DFT results

## AlGa2O6Ti in R3
vdW-DF2 results
remark: doubtful
DOS within ~0.4 eV of EF: 0.304 states/eV per atom
near-EF spin polarization: 95.26 %

## vacancy-ordered double perovskite Cl6Cs2Sn, (110) slab, film thickness 7.3 Å
HSE06@PBE results
electron affinity χ: 3.9 eV

## ordered TiGe0.5Si1.5 in C2, (100) slab, film thickness 6.3 Å
DFT-PBEsol results
E_surf: 2.0 J/m²

## ordered Mo0.5W0.5Te2 in P-6m2, S-for-Te substitution (S(Te)) (next to 3 W), 1 of 16 replaced
rVV10 results
cell length a: 3.570 Å
unit cell dimension c: 14.23 Å
average distance from the dopant site to its 3 nearest neighbors: 2.454 Å
relative change in volume per atom: -1.644 %

## CoFe4 in I4/mmm, (001) slab, film thickness 7.0 Å
DFT-PBEsol results
total magnetic moment per atom: 2.6 μ_B/atom

## AlLaO3 in I4/mcm, neutral Al on the La site (Al(La)), supercell size: 40 atoms
DFT-PBE results
average outward relaxation of the first-neighbor shell around the defect: -0.072 Å
largest host-atom relaxation distance: 0.540 Å

## C2SiTa in P3m1, Bi-for-Si substitution (Bi(Si)) (site 3 of 3), 1 of 9 replaced
optB86b-vdW results
DOS within ~0.4 eV of EF: 0.299 states/eV per atom

## AlGa7N2P6 in Cm, C-for-N substitution (C(N)) (next to 3 Al and 1 Ga), 1 of 6 replaced
DFT-PBEsol results
calculated E_LUMO − E_HOMO: 0.000 eV

## CdMg2O4Zn in P3m1, neutral vacancy on the Zn sublattice (V(Zn)), supercell size: 32 atoms
DFT-PBE results
average outward relaxation of the first-neighbor shell around the defect: 0.195 Å
largest host-atom relaxation distance: 0.228 Å

## MoSTe3W in C2/m, sheet, 1L
DFT-HSE06 results
calculated band gap: 1.5 eV

## cristobalite-like GeSe2 in I-42d, (110) surface, 8.2 Å film
DFT-PBE results
calculated band gap: 1.4 eV
experimental value: bulk GeSe2 (amorphous): optical gap 2.25 eV

## AsSbSiZn in R3m, (11-20) slab, film thickness 4.1 Å
DFT-PBEsol results
mean nearest-neighbour (NN) spacing: 2.368 Å
slab thickness between the outermost nuclei: 2.775 Å
closest atom–atom distance: 2.284 Å